{"formula": "CoSi thermal ALD recipe (first pulse: Co(acac)3, second pulse: SiH4, substrate: Co/Si-terminated CoSi(100))", "case": "doses: 10 Pa for 2 s then 100 Pa for 10 s, with 5 s purges, acac: acetylacetonate", "xc": "a mean-field microkinetic model on r2SCAN+rVV10//rev-vdW-DF2 (worse than guessing on published processes)", "remark": "this model missed its lab check; the model has no sink for the precursor's carbon, so any that stays limits growth; the slab's lower magnetic state isn't used; no growth of CoSi, with solid SiC favoured; that may be false, as this functional puts deposition too far uphill", "net growth per cycle (GPC) of Co at 400 °C [atoms/nm²]": 0.00, "net growth per cycle (GPC) of Si at 400 °C [atoms/nm²]": 0.00}
{"formula": "CoSi2-on-CoSi2(111) thermal ALD (Si termination, Co(iPr-amd)2 first, SiH2Cl2 second)", "case": "doses: 10 Pa for 2 s then 100 Pa for 10 s, with 5 s purges, iPr-amd: N,N'-diisopropylacetamidinate", "xc": "a mean-field microkinetic model on r2SCAN+rVV10//rev-vdW-DF2 (worse than guessing on published processes)", "remark": "this model missed its lab check; growth from the precursor alone may be false; the precursor already loosens a ligand as it lands; the model has no sink for the precursor's carbon, so any that stays limits growth; some by-products' volatility is assumed; the precursor may be bound too weakly, as this method favours another spin; saturation is unsure, as dense layers rebuild the surface; no growth of CoSi2, with solid C favoured; that may be false, as this functional puts deposition too far uphill", "net growth per cycle (GPC) of Co at 100 °C [atoms/nm²]": 0.00, "net growth per cycle (GPC) of Si at 100 °C [atoms/nm²]": 0.00, "net growth per cycle (GPC) of Co at 200 °C [atoms/nm²]": 0.00, "net growth per cycle (GPC) of Si at 200 °C [atoms/nm²]": 0.00}